{"formula": "BaSr3Zr2O8", "sg": "Amm2, #38", "xc": "DFT (r2SCAN)", "E_form [eV atom⁻¹]": -3.42}
{"formula": "GeSb2Se2Te2", "sg": "R3m, #160", "xc": "TPSS", "remark": "doubtful: it includes the strain energy of another functional's geometry", "E_form [eV atom⁻¹]": -0.19}